Task: estimate the r2SCAN result for CaPb2Sb2 [R-3m].
Answer: net spin moment 0.00 Bohr magnetons per atom

Task: estimate the r2SCAN+U result for triclinic LiV3O3F7 [P1, #1].
Answer: heat of formation -2.90 eV per atom

Q: What does r2SCAN give for tetragonal FeAl2B2 [P4/mbm, #127]?
A: The cell volume per atom is 9.5 Å³ per atom.

Q: What does r2SCAN give for B1 NaBr?
A: The theoretical density is 3.25 g/cm3, the energy relative to competing phases is -449 meV/atom and the cohesive energy (E_coh) is 3.01 eV per atom.
Experiment gives NaBr (Fm-3m) a density of 3.2 g/cm³ (single crystal, 293 K) and a cohesive energy of 139.5 kcal/mol (298 K).

Task: estimate the the RPA on the volume (on r2SCAN's orbitals) result for Zr3Ni4Sb4 [I-42m].
Answer: RPA atomic volume 20.02 Å³ per atom

Q: What does r2SCAN give for orthorhombic ThNiSi3 [Cmmm, #65]?
A: The theoretical density is 7.17 g/cm3, the energy relative to competing phases is 36 meV/atom, the cohesive energy (E_coh) is 5.57 eV per atom and the density of states at the Fermi energy is 0.29 per eV per atom.

Task: estimate the r2SCAN result for the pyrite-type CuS2 (201) surface.
Answer: vacuum work function 5.36 eV

Q: What does r2SCAN give for SrAl2As2O7 [R-3]?
A: The modulus of rigidity is 30 GPa and the Young's modulus is 78 GPa.

Q: What does r2SCAN+rVV10 give for cubic In3AlP4 [P-43m, #215]?
A: The theoretical density is 4.27 g/cm3, the energy relative to competing phases is 9 meV/atom and the cohesive energy (E_coh) is 3.67 eV per atom.

Task: estimate the HSE06 result for triclinic BaGa2SiSe6 [P1, #1].
Answer: net spin moment 0.00 Bohr magnetons per atom

Task: estimate the r2SCAN+rVV10 result for rhombohedral KNaCl2 [R-3m, #166].
Answer: modulus of rigidity 13 GPa and Young's modulus 34 GPa

Q: What does r2SCAN+rVV10 give for monoclinic Gd2SCl4 [C2/c, #15]?
A: The theoretical density is 4.95 g/cm3, the energy relative to competing phases is -1 meV/atom and the cohesive energy (E_coh) is 5.04 eV per atom.